Relaxed structures from a DFT study of NH2 adsorbed on hydroxylated tetragonal SrTiO3(001), SrO-ended, with 3.3 OH that bridge two Sr and 3.3 lattice OH per nm²

They can include metastable forms and reference structures, such as a clean host or a free molecule. Learned potentials proposed many of the starting structures, and made any amorphous part.

A slab (H18NO64Sr24Ti16, net moment 1 μB), relaxed in r2SCAN+rVV10 with the first 52 atoms held:
123
Lattice="11.0046 0 0 0 11.0046 0 0 0 30" pbc="T T F"
H 7.202 3.811 5.001
H 1.052 4.454 5.002
H 1.699 9.312 5
H 6.559 9.95 5.001
O 7.132 3.881 5.954
O 1.125 4.382 5.954
O 1.627 9.383 5.953
O 6.628 9.88 5.954
H 8.071 2.937 6.75
H 2.567 8.441 6.75
H 5.689 10.823 6.749
H 0.185 5.322 6.752
O 5.189 0.32 7.47
O 8.568 2.433 7.471
O 10.689 5.822 7.472
O 3.065 7.939 7.47
Sr 2.659 0.046 7.571
O 10.838 0.168 7.592
O 2.918 2.586 7.591
Sr 0.096 2.71 7.569
Sr 5.461 2.849 7.569
Sr 2.797 5.41 7.571
Sr 8.16 5.549 7.572
O 5.336 5.67 7.591
O 8.421 8.091 7.593
Sr 5.598 8.211 7.57
Sr 10.963 8.352 7.569
Sr 8.299 10.91 7.571
O 6.912 4.096 9.231
O 1.341 4.164 9.23
O 1.41 9.598 9.231
O 6.843 9.667 9.232
Ti 10.989 0.018 9.427
O 6.875 1.38 9.446
Ti 2.769 2.735 9.428
O 9.629 4.127 9.438
Ti 5.487 5.519 9.428
O 1.373 6.882 9.445
Ti 8.273 8.237 9.431
O 4.128 9.629 9.438
Ti 5.491 0.014 9.511
O 1.373 1.379 9.488
Ti 8.268 2.739 9.513
O 4.128 4.127 9.488
Ti 10.993 5.516 9.513
O 6.875 6.882 9.488
Ti 2.765 8.243 9.513
O 9.63 9.63 9.49
O 4.135 1.363 9.721
O 9.615 1.387 9.721
O 4.112 6.889 9.72
O 9.636 6.866 9.723
Sr 2.701 0.039 11.433
Sr 0.051 2.718 11.436
Sr 5.469 2.803 11.433
O 2.594 2.909 11.43
O 8.111 2.905 11.43
O 0.141 5.347 11.43
O 5.656 5.34 11.422
Sr 2.785 5.454 11.43
Sr 8.202 5.53 11.428
Sr 5.546 8.217 11.429
Sr 10.979 8.304 11.441
O 2.609 8.419 11.432
O 8.096 8.424 11.439
O 0.149 10.843 11.436
O 5.648 10.85 11.433
Sr 8.296 10.961 11.434
O 9.612 1.379 13.147
O 4.11 6.887 13.137
O 9.62 6.859 13.136
O 4.133 1.359 13.155
Ti 5.509 0.014 13.345
Ti 8.278 2.743 13.348
O 6.863 6.882 13.341
Ti 11.002 0.016 13.441
O 1.371 1.386 13.369
O 6.874 1.381 13.411
Ti 2.774 2.742 13.43
O 4.127 4.127 13.36
O 9.631 4.122 13.438
Ti 0 5.533 13.356
Ti 5.486 5.524 13.423
O 1.37 6.881 13.388
Ti 2.765 8.247 13.359
Ti 8.279 8.233 13.414
O 4.134 9.625 13.447
O 9.63 9.617 13.41
O 6.913 4.094 13.619
O 1.339 4.169 13.631
O 1.416 9.603 13.637
O 6.85 9.674 13.631
Sr 2.691 0.075 15.28
O 10.848 0.181 15.273
O 2.924 2.608 15.271
Sr 0.095 2.71 15.294
Sr 5.472 2.858 15.288
Sr 2.795 5.395 15.3
Sr 8.164 5.536 15.274
O 5.34 5.661 15.262
O 8.324 8.043 15.269
Sr 5.594 8.199 15.28
Sr 8.319 10.911 15.302
O 5.225 0.325 15.405
O 8.559 2.427 15.396
O 10.697 5.85 15.386
O 3.048 7.903 15.386
Sr 10.972 8.414 15.406
H 8.071 2.935 16.119
H 0.179 5.34 16.109
H 2.616 8.442 16.125
H 5.721 10.803 16.095
O 7.142 3.889 16.916
O 1.105 4.382 16.911
O 1.783 9.465 16.906
O 6.657 9.834 16.975
N 9.3 8.581 17.5
H 8.336 8.954 17.506
H 7.205 3.812 17.869
H 1.046 4.445 17.865
H 9.206 7.66 17.94
H 1.645 9.423 17.852
H 6.376 10.069 17.863

A slab (H18NO64Sr24Ti16, net moment 1 μB), relaxed in r2SCAN+rVV10 with the first 52 atoms held:
123
Lattice="11.0046 0 0 0 11.0046 0 0 0 30" pbc="T T F"
H 7.202 3.811 5.001
H 1.052 4.454 5.002
H 1.699 9.312 5
H 6.559 9.95 5.001
O 7.132 3.881 5.954
O 1.125 4.382 5.954
O 1.627 9.383 5.953
O 6.628 9.88 5.954
H 8.071 2.937 6.75
H 2.567 8.441 6.75
H 5.689 10.823 6.749
H 0.185 5.322 6.752
O 5.189 0.32 7.47
O 8.568 2.433 7.471
O 10.689 5.822 7.472
O 3.065 7.939 7.47
Sr 2.659 0.046 7.571
O 10.838 0.168 7.592
O 2.918 2.586 7.591
Sr 0.096 2.71 7.569
Sr 5.461 2.849 7.569
Sr 2.797 5.41 7.571
Sr 8.16 5.549 7.572
O 5.336 5.67 7.591
O 8.421 8.091 7.593
Sr 5.598 8.211 7.57
Sr 10.963 8.352 7.569
Sr 8.299 10.91 7.571
O 6.912 4.096 9.231
O 1.341 4.164 9.23
O 1.41 9.598 9.231
O 6.843 9.667 9.232
Ti 10.989 0.018 9.427
O 6.875 1.38 9.446
Ti 2.769 2.735 9.428
O 9.629 4.127 9.438
Ti 5.487 5.519 9.428
O 1.373 6.882 9.445
Ti 8.273 8.237 9.431
O 4.128 9.629 9.438
Ti 5.491 0.014 9.511
O 1.373 1.379 9.488
Ti 8.268 2.739 9.513
O 4.128 4.127 9.488
Ti 10.993 5.516 9.513
O 6.875 6.882 9.488
Ti 2.765 8.243 9.513
O 9.63 9.63 9.49
O 4.135 1.363 9.721
O 9.615 1.387 9.721
O 4.112 6.889 9.72
O 9.636 6.866 9.723
Sr 2.7 0.036 11.434
Sr 0.049 2.718 11.43
Sr 5.466 2.802 11.432
O 2.595 2.91 11.43
O 8.094 2.899 11.432
O 0.152 5.359 11.43
O 5.666 5.355 11.436
Sr 2.784 5.453 11.436
Sr 8.205 5.53 11.442
Sr 5.547 8.211 11.432
Sr 10.979 8.306 11.427
O 2.603 8.402 11.43
O 8.084 8.412 11.439
O 0.164 10.853 11.423
O 5.655 10.857 11.433
Sr 8.29 10.962 11.431
O 9.622 1.394 13.137
O 4.126 6.897 13.147
O 9.649 6.888 13.136
O 4.145 1.371 13.155
Ti 2.759 8.23 13.348
O 9.626 9.645 13.34
Ti 5.489 10.999 13.345
Ti 10.984 0.017 13.423
O 1.378 1.377 13.361
O 6.885 1.37 13.442
Ti 2.762 2.73 13.43
Ti 8.261 2.738 13.359
O 4.118 4.133 13.368
O 9.627 4.134 13.394
Ti 5.487 5.506 13.442
Ti 10.974 5.503 13.357
O 1.383 6.877 13.431
O 6.891 6.878 13.411
Ti 8.275 8.23 13.414
O 4.123 9.635 13.416
O 6.905 4.088 13.637
O 1.335 4.164 13.631
O 1.41 9.595 13.619
O 6.835 9.659 13.631
Sr 2.647 0.033 15.287
O 10.846 0.162 15.263
O 2.897 2.581 15.271
Sr 0.107 2.707 15.299
Sr 5.43 2.814 15.28
Sr 2.791 5.406 15.296
O 5.321 5.659 15.273
Sr 5.594 8.188 15.3
O 8.466 8.185 15.27
Sr 10.974 8.347 15.275
Sr 8.308 10.913 15.28
O 5.182 0.283 15.405
O 8.602 2.453 15.386
Sr 8.096 5.538 15.405
O 10.662 5.815 15.387
O 3.073 7.946 15.396
H 8.065 2.887 16.125
H 0.164 5.325 16.109
H 2.568 8.437 16.119
H 5.706 10.787 16.095
O 7.046 3.724 16.906
O 1.118 4.394 16.911
O 1.618 9.37 16.916
O 6.67 9.85 16.975
N 7.924 7.209 17.502
H 7.551 8.172 17.505
H 7.087 3.863 17.852
H 1.055 4.454 17.865
H 8.843 7.302 17.946
H 1.694 9.307 17.869
H 6.436 10.131 17.863

A slab (H18NO64Sr24Ti16, net moment 1 μB), relaxed in r2SCAN+rVV10 with the first 52 atoms held:
123
Lattice="11.0046 0 0 0 11.0046 0 0 0 30" pbc="T T F"
H 7.202 3.811 5.001
H 1.052 4.454 5.002
H 1.699 9.312 5
H 6.559 9.95 5.001
O 7.132 3.881 5.954
O 1.125 4.382 5.954
O 1.627 9.383 5.953
O 6.628 9.88 5.954
H 8.071 2.937 6.75
H 2.567 8.441 6.75
H 5.689 10.823 6.749
H 0.185 5.322 6.752
O 5.189 0.32 7.47
O 8.568 2.433 7.471
O 10.689 5.822 7.472
O 3.065 7.939 7.47
Sr 2.659 0.046 7.571
O 10.838 0.168 7.592
O 2.918 2.586 7.591
Sr 0.096 2.71 7.569
Sr 5.461 2.849 7.569
Sr 2.797 5.41 7.571
Sr 8.16 5.549 7.572
O 5.336 5.67 7.591
O 8.421 8.091 7.593
Sr 5.598 8.211 7.57
Sr 10.963 8.352 7.569
Sr 8.299 10.91 7.571
O 6.912 4.096 9.231
O 1.341 4.164 9.23
O 1.41 9.598 9.231
O 6.843 9.667 9.232
Ti 10.989 0.018 9.427
O 6.875 1.38 9.446
Ti 2.769 2.735 9.428
O 9.629 4.127 9.438
Ti 5.487 5.519 9.428
O 1.373 6.882 9.445
Ti 8.273 8.237 9.431
O 4.128 9.629 9.438
Ti 5.491 0.014 9.511
O 1.373 1.379 9.488
Ti 8.268 2.739 9.513
O 4.128 4.127 9.488
Ti 10.993 5.516 9.513
O 6.875 6.882 9.488
Ti 2.765 8.243 9.513
O 9.63 9.63 9.49
O 4.135 1.363 9.721
O 9.615 1.387 9.721
O 4.112 6.889 9.72
O 9.636 6.866 9.723
Sr 2.706 0.045 11.434
Sr 0.048 2.724 11.441
Sr 5.47 2.803 11.435
O 2.587 2.902 11.435
O 8.102 2.898 11.431
O 5.658 5.348 11.43
O 0.16 5.357 11.431
Sr 2.788 5.453 11.433
Sr 8.203 5.537 11.431
Sr 5.553 8.22 11.432
Sr 10.969 8.299 11.43
O 2.599 8.406 11.432
O 8.089 8.41 11.423
O 0.169 10.851 11.439
O 5.65 10.86 11.43
Sr 8.28 10.955 11.428
O 4.128 1.361 13.147
O 9.61 1.369 13.137
O 9.637 6.863 13.137
O 4.11 6.886 13.155
Ti 5.492 0.024 13.348
Ti 2.762 8.261 13.346
O 9.633 9.616 13.34
Ti 10.982 0.027 13.413
O 1.363 1.379 13.411
O 6.872 1.38 13.432
Ti 2.766 2.751 13.441
Ti 8.281 2.751 13.357
O 4.135 4.125 13.367
O 9.632 4.124 13.394
Ti 5.49 5.527 13.429
Ti 10.995 5.516 13.359
O 1.37 6.888 13.44
O 6.876 6.88 13.361
Ti 8.274 8.239 13.424
O 4.131 9.627 13.417
O 6.92 4.093 13.631
O 1.349 4.17 13.636
O 1.419 9.603 13.631
O 6.844 9.666 13.619
Sr 2.659 0.069 15.3
O 10.793 0.071 15.27
O 2.933 2.598 15.272
Sr 5.461 2.85 15.295
Sr 2.822 5.442 15.281
Sr 8.146 5.549 15.3
O 5.356 5.676 15.271
O 8.413 8.095 15.263
Sr 5.605 8.224 15.287
Sr 10.95 8.349 15.28
Sr 8.284 10.915 15.276
O 5.181 0.312 15.396
O 8.597 2.442 15.387
Sr 0.158 2.718 15.404
O 10.657 5.804 15.386
O 3.072 7.974 15.404
H 8.09 2.932 16.109
H 0.188 5.369 16.125
H 2.548 8.475 16.094
H 5.685 10.824 16.119
O 7.135 3.862 16.911
O 1.206 4.534 16.906
O 6.635 9.891 16.916
O 1.588 9.408 16.976
H 0.721 0.083 17.506
N 0.347 1.046 17.499
H 10.434 0.951 17.945
H 7.198 3.802 17.865
H 1.163 4.395 17.853
H 1.822 9.126 17.863
H 6.56 9.954 17.869
